With PBEsol, we obtain for neutral Si on the Pt site (site 1 of 2) in Pt4HfScSi2 (Amm2, no. 38) (32-atom host supercell) a N(E) within ~0.4 eV of EF of 0.371 states/eV per atom.
With HSE06, we obtain for MnAl (Pm-3m) a N(E) within ~0.4 eV of EF of 0.328 states/eV per atom, a spin polarization around the Fermi energy of -56.40 % and a largest on-site spin moment of 3.900 μB. Experiment gives MnAl (τ, P4/mmm) an ordered moment of 1.94 μB (for Mn).
Calculations on MoWNbSe6 (Cm, no. 8) with optB88-vdW yield a N(E) within ~0.4 eV of EF of 0.396 states/eV per atom.
With MS0, we obtain for D022 Al3Nb a N(E) within ~0.4 eV of EF of 0.157 states/eV per atom.
Calculations on a neutral interstitial H atom in AuPt6Cr (P4/mmm, no. 123) (32-atom host supercell) with r2SCAN+rVV10 yield a N(E) within ~0.4 eV of EF of 1.001 states/eV per atom, a spin polarization around the Fermi energy of 26.81 %, a net spin magnetization integrated over the cell of 11.17 μB and a largest on-site spin moment of 2.921 μB.
Calculations on a neutral vacancy on the Pt sublattice in Ni5Pt2Fe2Mn (C2/m, no. 12) (30-atom host supercell) with PBEsol yield a N(E) within ~0.4 eV of EF of 0.963 states/eV per atom, a spin polarization around the Fermi energy of -32.08 %, a net spin magnetization integrated over the cell of 38.8 μB and a largest on-site spin moment of 3.304 μB.
With r2SCAN-L, we obtain for substitutional Zr on the Sc site in InTi2ScC (P2/m, no. 10) (site fraction 1/6) a N(E) within ~0.4 eV of EF of 0.710 states/eV per atom.
Calculations on a neutral interstitial C atom in InPtTi6 (Pm-3, no. 200) (32-atom host supercell) with HSE06 yield a N(E) within ~0.4 eV of EF of 0.628 states/eV per atom.
With HISS, we obtain for a neutral vacancy on the Si sublattice (4-fold site) in RuSrSi3 (I4mm, no. 107) (25-atom host supercell) a N(E) within ~0.4 eV of EF of 0.396 states/eV per atom.
Calculations on a neutral native Nb interstitial in NbTaC2 (P-6m2, no. 187) (32-atom host supercell) with PBEsol yield a N(E) within ~0.4 eV of EF of 0.390 states/eV per atom.
With r2SCAN+rVV10, we obtain for MnNiSTe (R3m) a N(E) within ~0.4 eV of EF of 0.461 states/eV per atom, a spin polarization around the Fermi energy of 32.19 % and a largest on-site spin moment of 4.095 μB.
With r2SCAN+rVV10, we obtain for Cd4Pt2Sr (P42/mnm, no. 136) a N(E) within ~0.4 eV of EF of 0.351 states/eV per atom.
Calculations on Ag2PrLaO5 (Cm, no. 8) with PBEsol yield a N(E) within ~0.4 eV of EF of 0.671 states/eV per atom, a spin polarization around the Fermi energy of 82.71 % and a largest on-site spin moment of 1.371 μB.
Calculations on Ti2PtCuAl2 (P-6m2) with AM05 yield a N(E) within ~0.4 eV of EF of 0.845 states/eV per atom.
Calculations on IrIn2O6 (Pnnm) with HSE06 (remark: doubtful: the run may have ended in a false, metastable or unconverged electronic or spin state) yield a N(E) within ~0.4 eV of EF of 0.197 states/eV per atom.
Calculations on SnSi6CGe6 (P1) with AM05 yield a N(E) within ~0.4 eV of EF of 0.080 states/eV per atom.
Calculations on substitutional Pt on the Co site in SnCoY (Pnma, no. 62) (site fraction 1/8) with PBEsol (remark: doubtful) yield a N(E) within ~0.4 eV of EF of 0.764 states/eV per atom, a spin polarization around the Fermi energy of 0.94 %, a net spin magnetization integrated over the cell of 0.396 μB and a largest on-site spin moment of 0.635 μB.
With r²SCAN, we obtain for Ti substituting for Nb (site 2 of 2) in Nb2C (Pnma) (1 in 16) a N(E) within ~0.4 eV of EF of 0.469 states/eV per atom.
Calculations on substitutional Sn on the Ta site (site 1 of 2) in MoTa2HfC4 (I-4m2, no. 119) (doped with 6.25% tin) with EV93 yield a N(E) within ~0.4 eV of EF of 0.350 states/eV per atom.
Calculations on substitutional Br on the Te site in Zr3Te2 (I4/mmm, no. 139) (site fraction 1/10) with HSE06+D3(BJ) yield a N(E) within ~0.4 eV of EF of 0.403 states/eV per atom.
Calculations on Si substituting for Al (site 1 of 2) in MgFeRh4Al2 (P4/mmm) (1 in 8) with PBEsol yield a N(E) within ~0.4 eV of EF of 0.392 states/eV per atom, a spin polarization around the Fermi energy of -41.77 %, a net spin magnetization integrated over the cell of 17.47 μB and a largest on-site spin moment of 3.200 μB.
With r²SCAN, we obtain for SnPt9Mg2 (P4/mmm, no. 123) a N(E) within ~0.4 eV of EF of 0.655 states/eV per atom.
With PBEsol, we obtain for Cu substituting for Au (next to 10 Au and 2 Sc) in ScAu5 (P-62m) (1 in 30) a N(E) within ~0.4 eV of EF of 0.490 states/eV per atom.
With PBEsol, we obtain for Al3Ru6Nb2Ti (Immm, no. 71) a N(E) within ~0.4 eV of EF of 0.493 states/eV per atom, a G_Hill of 115.8 GPa, a Young's modulus (Voigt–Reuss–Hill average) of 299.7 GPa, a νH of 0.294, a polycrystalline longitudinal sound velocity of 6.630 km s⁻¹ and a transverse wave speed cT in a polycrystalline solid of 3.583 km s⁻¹.
With PBEsol, we obtain for Pd6Ca2Sb (C2/m, no. 12) a N(E) within ~0.4 eV of EF of 0.465 states/eV per atom.
Calculations on substitutional Pd on the Pt site in Pt4LaCa (F-43m, no. 216) (site fraction 1/16) with PBEsol yield a N(E) within ~0.4 eV of EF of 0.580 states/eV per atom.
Calculations on Hf3Sc3Mn2Ru4 (I4/mmm) with PBEsol yield a N(E) within ~0.4 eV of EF of 0.724 states/eV per atom, a spin polarization around the Fermi energy of -50.10 %, a largest on-site spin moment of 1.907 μB and a mixing enthalpy with respect to P4/mmm Sc3MnRu2 and P4/mmm Hf3MnRu2 of -3.644 meV per atom.
Calculations on substitutional Au on the Pd site in Ga2Pd2LaBa (P-3m1, no. 164) (site fraction 1/8) with PBEsol yield a N(E) within ~0.4 eV of EF of 0.780 states/eV per atom.
With HISS, we obtain for Ag2W2ZrHf (Imma, no. 74) a N(E) within ~0.4 eV of EF of 0.350 states/eV per atom.
Calculations on a neutral vacancy on the Se sublattice (site 1 of 3) in ZrHf3Se3Te5 (P3m1, no. 156) (48-atom host supercell) with r2SCAN+D3(BJ) yield a N(E) within ~0.4 eV of EF of 0.248 states/eV per atom.
Calculations on Sr substituting for Ta (site 3 of 3) in TaSe2 (P-6m2) (1 in 16) with r2SCAN+D3(BJ) yield a N(E) within ~0.4 eV of EF of 0.586 states/eV per atom.
With HISS, we obtain for a neutral native Te interstitial in Zn2La5Te (I4/mcm, no. 140) (32-atom host supercell) a N(E) within ~0.4 eV of EF of 0.702 states/eV per atom.